DFT results

Q: What does DFT-HSE06 give for monoclinic CdRuO4 (No. 13)?
A: The largest magnitude of the magnetisation integrated over one Ru-centred atomic sphere is 0.88 μB and the largest magnitude of the magnetisation integrated over one O-centred atomic sphere is 0.15 μB.

Q: What does DFT-HSE06 give for ZnVF6 (P-1)?
A: The largest magnitude of the magnetisation integrated over one V-centred atomic sphere is 0.78 μB.

Task: estimate the DFT-HSE06 result for monoclinic Ce4CBr4Cl (No. 12).
Answer: largest magnitude of the magnetisation integrated over one Ce-centred atomic sphere 1.01 μB

Q: What does DFT-HSE06 give for trigonal CsVIO6 (No. 149)?
A: The largest magnitude of the magnetisation integrated over one V-centred atomic sphere is 0.77 μB.

Q: What does DFT-HSE06 give for monoclinic Cs4K2Cd2O (No. 12)?
A: The largest magnitude of the magnetisation integrated over one Cd-centred atomic sphere is 0.21 μB.

Task: estimate the DFT-HSE06 result for monoclinic FePdBr5 (No. 15).
Answer: largest magnitude of the magnetisation integrated over one Fe-centred atomic sphere 3.88 μB and largest magnitude of the magnetisation integrated over one Br-centred atomic sphere 0.17 μB

Task: estimate the DFT-HSE06 result for orthorhombic Rb2MoBr5Cl (No. 42).
Answer: largest magnitude of the magnetisation integrated over one Mo-centred atomic sphere 1.39 μB

Q: What does DFT-HSE06 give for Mo2O3F (Cmcm)?
A: The largest magnitude of the magnetisation integrated over one Mo-centred atomic sphere is 1.51 μB.

Task: estimate the DFT-HSE06 result for AgSiF6 (P-1).
Answer: largest magnitude of the magnetisation integrated over one Ag-centred atomic sphere 0.68 μB

Q: What does DFT-HSE06 give for trigonal Sr3CoTi2O9 (No. 164)?
A: The largest magnitude of the magnetisation integrated over one Co-centred atomic sphere is 0.99 μB.

Task: estimate the DFT-HSE06 result for monoclinic ordered Zr0.5Ti0.5Br2 (No. 8).
Answer: largest magnitude of the magnetisation integrated over one Ti-centred atomic sphere 1.39 μB

Task: estimate the DFT-HSE06 result for yaroshevskite (Cu9V4O18Cl2).
Answer: largest magnitude of the magnetisation integrated over one Cu-centred atomic sphere 0.76 μB and largest magnitude of the magnetisation integrated over one O-centred atomic sphere 0.14 μB

Task: estimate the DFT-HSE06 result for AgMn3(H2AsO4)(AsO4)2 (C2/c).
Answer: largest magnitude of the magnetisation integrated over one Mn-centred atomic sphere 4.31 μB

Task: estimate the DFT-HSE06 result for CaCe(CO3)2F (C2/c).
Answer: largest magnitude of the magnetisation integrated over one Ce-centred atomic sphere 0.95 μB

Task: estimate the DFT-HSE06 result for monoclinic CsKCuBr4 (No. 11).
Answer: largest magnitude of the magnetisation integrated over one Cu-centred atomic sphere 0.60 μB

Q: What does DFT-HSE06 give for monoclinic Bi3Mn2O7 (No. 8)?
A: The largest magnitude of the magnetisation integrated over one Mn-centred atomic sphere is 4.04 μB.